Simulation summary

DFT-r2SCAN predicts that a vacancy of Ga next to a vacancy of Sb in zinc-blende GaSb in F-43m (charge -2, atom: Sb with 3 Ga at 2.64 Å, 2.3 Å from the defect) has a Sb Bader charge q (ground state) of -0.21 e and a Bader charge difference Δq of Sb (defective minus pristine crystal) of 0.10 e. DFT-r2SCAN predicts that Sb migration by the vacancy mechanism in Ru2Al3 in I4/mmm (starting from Sb on Ru's site and a vacancy of Ru, whose lowest pair has Sb moved to Al's site) has a Bader charge on Sb in the most stable configuration of -1.03 e, a Sb magnetic moment in the lowest-energy configuration of 0 Bohr magnetons, a defect relaxation volume in the ground state of 10.4 Å^3, a d$_{min}$(Sb-Ru) in the lowest-energy configuration of 2.58 Å and a d$_{min}$(Sb-Al) in the lowest-energy configuration of 2.72 Å.